DFT results

Calculations on ReSr₂LiO₆ (P2₁/c) with r²SCAN yield a volume of 12.2 Å³/atom.
Calculations on double perovskite AgKCs₂F₆ (bands: r2scan) with constrained RPA (on r2SCAN's bands without spin) yield a repulsion U in the frontier d bands by constrained RPA of 4.8 eV, a Hund's coupling J in the frontier d bands by constrained RPA of 0.38 eV, a ratio U/W of the frontier d bands by constrained RPA of 20.41 and a ratio of the cost of moving an electron between two ions to its orbitals' spread by hopping of 23.11.
Calculations on TiPbNa₂O₄ (Pc) (NSP calculation) with r²SCAN yield a density of 4.72 g/cm³ and a cohesive energy of 4.86 eV/atom.
Calculations on Ba2ThO4 (Pbam) with r2SCAN+rVV10 yield a volume of 19.1 Å³/atom.
Calculations on VGaO₃ (R3c) with PBE yield an energy of formation of -1.96 eV/atom.
Calculations on Co₅LaSi₃ (Cmcm) with r²SCAN yield a volume of 13.9 Å³/atom.
Calculations on CoMnTe₂O₆ (Pmc2₁) with r2SCAN+U yield a largest atomic moment of 4.22 μB, a magnetisation of 0.23 T and a lead of parallel spins over the best other order of -25 meV per magnetic atom.
With r2SCAN+U, we obtain for Co₃Na₂F₁₂ (P1) a density of 3.54 g/cm³.
Calculations on AlFe₄CoO₈ (C2/m) with r2SCAN+U yield a net moment of 0.29 μB/atom.
In the lab, HgBr2 (Cmc21) shows a formation enthalpy of -40.7 kcal/mol (298 K). Calculations on HgBr₂ (P4₂/mnm) with r²SCAN yield an energy of formation of -0.54 eV/atom.
With r²SCAN, we obtain for Ni₃HfB₂ (P6/mmm) an energy of formation of -0.47 eV/atom.
With r²SCAN, we obtain for β-Tm₂Si₂O₇ (remark: 4f moments left out) a net moment of 0.00 μB/atom.